{"formula": "zinc-blende gallium monoarsenide", "case": "As_Ga–Sn_Ga complex, charge 0, spin 1/2, about Cs symmetry, nucleus: As with 4 Ga at 2.44 to 2.45 Å, 5.56 Å from the atom with the most spin", "xc": "DFT-HSE06", "remark": "the isotropic part lacks core polarization; in a test radical the isotropic part was over 25% off the all-electron value", "⁷⁵As principal hyperfine coupling constant of smallest magnitude [MHz]": 47.6, "intermediate-magnitude principal value of the ⁷⁵As hyperfine tensor [MHz]": 48.7, "largest-magnitude principal value of the ⁷⁵As hyperfine tensor [MHz]": 60.8}